WH2(cyclo[CCHCHCHCH])Cp adsorbed on W(110) | rev-vdW-DF2 | shortest bond from adsorbate W to surface W: 2.60 angstrom | minimum bond length from adsorbed-species carbon to surface tungsten: 2.20 angstrom | minimum bond length from adsorbed-species hydrogen to surface tungsten: 1.94 angstrom | longest intra-adsorbate W-C bond length: 2.37 angstrom | length of the longest C-C bond within the adsorbed species: 1.48 angstrom | longest intra-adsorbate W-H bond length: 1.84 angstrom